Computed values

In2MoO6 [P321] / r2SCAN / pressure derivative of the average refractive index (dn/dP) -1.35 10⁻³ per GPa / maximum stress-optic coefficient 6.41 per TPa / max. AOFM for longitudinal acoustic waves 1.92 10⁻¹⁵ s³/kg / max. Brillouin FOM (n⁷p²/ρv) 45.9 10⁻⁹ m² s/kg
ScCsP2Se6 [P312, trigonal] / r2SCAN+rVV10 / D_calc 3.59 g/cm3 / cohesive energy E_c 3.70 eV atom⁻¹
intermetallic Sc6Au5 [Immm, orthorhombic], (011)-oriented surface / r2SCAN / work function φ 3.24 eV
W3TeO12 [R-3] / r2SCAN+U / D_calc 7.20 g/cm3 / energy relative to competing phases 23 meV/atom
rhombohedral BiI3 [R-3] / r2SCAN+D4 / D_calc 5.54 g/cm3 / energy relative to competing phases -141 meV/atom [measured: density 5.778 g/cm³ (trigonal, D0_5 type)]
IrSbSe [Pmn21] / r2SCAN / shear modulus of elasticity 78 GPa / elastic modulus (E) 196 GPa
Na6RhH8 [Fm-3m] / r2SCAN / enthalpy of formation -0.32 eV atom⁻¹
vanadium cobalt aluminum boride (VCoAlB6) [Pbam, orthorhombic] / r2SCAN / magnetic moment 0.00 Bohr magnetons per atom